Calculated properties

binary-encounter-Bethe (BEB) theory on G0W0 levels//ωB97X-D3(BJ) gives gaseous TaF5(CO) (name: carbonylpentafluorotantalum) (remark: not checked against measurements) a total cross section for ionization by electron impact at 15 eV of 0.0118 Å², a total cross section for ionization by electron impact at 20 eV of 1.56 Å², a total cross section for ionization by electron impact at 30 eV of 5.31 Å², a total cross section for ionization by electron impact at 50 eV of 9.38 Å², a total cross section for ionization by electron impact at 70 eV of 11.2 Å² and a total cross section for ionization by electron impact at 100 eV of 12.1 Å².
binary-encounter-Bethe (BEB) theory on G0W0 levels//ωB97X-D3(BJ) predicts that gaseous Al(OH)3 (name: trihydroxoaluminium) (remark: not checked against measurements) has a total cross section for ionization by electron impact at 15 eV of 0.731 Å², a total cross section for ionization by electron impact at 20 eV of 2.41 Å², a total cross section for ionization by electron impact at 30 eV of 5.03 Å², a total cross section for ionization by electron impact at 50 eV of 7.54 Å², a total cross section for ionization by electron impact at 70 eV of 8.34 Å² and a total cross section for ionization by electron impact at 100 eV of 8.44 Å².
binary-encounter-Bethe (BEB) theory on G0W0 levels//ωB97X-D3(BJ) predicts that gaseous InF2Cl (name: chlorodifluoroindium) (remark: not checked against measurements) has a total cross section for ionization by electron impact at 15 eV of 0.493 Å², a total cross section for ionization by electron impact at 20 eV of 2.31 Å², a total cross section for ionization by electron impact at 30 eV of 5.01 Å², a total cross section for ionization by electron impact at 50 eV of 7.88 Å², a total cross section for ionization by electron impact at 70 eV of 8.90 Å² and a total cross section for ionization by electron impact at 100 eV of 9.20 Å².
binary-encounter-Bethe (BEB) theory on Hartree-Fock orbitals with an ωB97M-V threshold gives gaseous IrF3Cl (name: chlorotrifluoroiridium) (remark: not checked against measurements) a total cross section for ionization by electron impact at 15 eV of 0.236 Å².
binary-encounter-Bethe (BEB) theory on Hartree-Fock orbitals with an ωB97M-V threshold predicts that gaseous XeF4 (name: xenon tetrafluoride) (remark: not checked against measurements) has a total cross section for ionization by electron impact at 15 eV of 0.116 Å².